DFT results

rev-vdW-DF2 gives GaAlS₂ (P3m1, #156) a calculated density of 3.05 g/cc and an energy relative to competing phases of 84 meV/atom.
DFT-r2SCAN gives La₂Hg₂Cd₁₂Zn₃ (R3̄m, #166) a formation energy per atom of -0.22 eV per atom.
DFT-r2SCAN gives HgIn (P6̄m2, #187) a magnetization M of 0.00 μB/atom.
optB86b-vdW gives Ca₂In₃I₇ (Immm, #71) a calculated density of 4.43 g/cc and an energy relative to competing phases of 97 meV/atom.
r2SCAN+rVV10 gives Ga₂SnBr₄ (C2/m, #12) a calculated density of 4.66 g/cc, an energy relative to competing phases of 96 meV/atom and a cohesion energy of 2.83 eV per atom.
r2SCAN+rVV10 predicts that Hg₃SiF₆ (P2/m, #10) has an atomic volume of 16.8 A^3/atom.
HSE06+D3 predicts that delafossite AgTaN₂ has an atomic volume of 13.1 A^3/atom.
G₀W₀@r2SCAN (with r2SCAN's spin-orbit coupling added) gives CdZn₂TeO₆ (R3, #146) a calculated minimum direct band gap (G0W0+SOC) of 3.25 eV and a lowest direct bandgap relative to the fundamental bandgap (one-shot GW with spin-orbit interaction) of 0.04 eV.
linear response in r2SCAN gives LiNb₂Se₄ (P3̄m1, #164) an electron-phonon coupling constant λ of 0.96.
r2SCAN+D4 predicts that AuSbTe (Pca2₁, #29) has an energy relative to competing phases of 41 meV/atom.
r2SCAN+rVV10 predicts that K₄Po₃ (R3̄m, #166) (remark: without LO-TO splitting) has a highest phonon wavenumber at q = 0 (without LO–TO splitting) of 123 cm-1.
DFT-r2SCAN predicts that BaAlSi (P6₃/mmc, #194) has a calculated VBM–CBM gap of 0.00 eV.
r2SCAN+rVV10 predicts that Pb₃Bi₂Se₆ (R3̄m, #166) has a lowest optic-mode frequency ω_opt,min of 22 cm-1 and a highest optical phonon frequency for q → 0 including the nonanalytic term of 171 cm-1.
DFT-HSE06 gives LiAgGe₂Cl₆ (R3, #146) a calculated smallest valence-to-conduction band separation at the same k-point of 4.80 eV.
r2SCAN+rVV10 predicts that KAl2As2 (R-3m) has a formation energy per atom of -0.51 eV per atom.
DFT-HSE06 predicts that LiZn2InO4 (Pc) has a calculated VBM–CBM gap of 2.82 eV.
DFT-r2SCAN gives ZrVO₃(PO₄) (Pca2₁, #29) (remark: without LO-TO splitting) a highest phonon wavenumber at q = 0 (without LO–TO splitting) of 1195 cm-1.
r2SCAN, of the electrons alone, at long wavelengths predicts that LiZnI₇ (P1, #1) has a birefringence of 1.004.
r2SCAN+rVV10 predicts that Li5Pd2 (P4/mbm) has an atomic volume of 15.3 A^3/atom.
r2SCAN, with a core hole predicts that KNdPdO3 (C2/m) has an average O 1s binding energy (core-hole method) of 528.68 eV and a ΔE_B of O 1s (max − min over sites) of 0.92 eV.
DFT-r2SCAN gives LiTcO4 (Cmcm) a static dielectric constant ε_0 of 7.4.
DFT-r2SCAN predicts that CaInAl (P6₃mc, #186) has a calculated density of 4.09 g/cc, an energy relative to competing phases of 21 meV/atom, a cohesion energy of 3.15 eV per atom and an electronic DOS g(E_F) of 0.12 per eV per atom.
r2SCAN+rVV10 gives Lu₅PtTe₄ (R3̄m, #166) a solar absorptance of a flat surface of 50 %.
r2SCAN, for the best-conducting or the mean polarisation predicts that PbZn₁₉Sn₂S₁₉ (P3m1, #156) (wavelength: 555, thickness: 200) (remark: above a zero of ε1 at 0.84 eV that is too damped to count) has a lowest plasmon energy ħω_p (highest-conductivity or averaged polarization) of 16.85 eV.